DFT results

[DFT-r2SCAN] CoPt5 [Cmmm]: interband part of Im ε(ω) at a photon energy of 0.5 eV = 123, interband part of Im ε(ω) at a photon energy of 0.75 eV = 82, interband part of Im ε(ω) at a photon energy of 1 eV = 68, interband part of Im ε(ω) at a photon energy of 1.25 eV = 51, interband part of Im ε(ω) at a photon energy of 1.5 eV = 39, interband part of Im ε(ω) at a photon energy of 2 eV = 26